r2SCAN run on tetragonal LiInF₄ in I4₁/a, #88 finished: ΔH_f = -2.95 eV atom⁻¹